Simulation summary

* amorphous InGaZnO4, O atom (bonded to 4 In; 3.12 Å from the defect) at interstitial H (charge -1; as H on metal; nearest metals Ga at 1.8 Å, In at 2.0 Å, Ga at 2.9 Å, In at 2.9 Å and In at 3.0 Å): HSE06 on r2SCAN geometries (remark: such values missed their lab check; a learned potential made the glass; usually not the lowest form at this charge) quadrupole coupling C_Q of ¹⁷O -2.18 MHz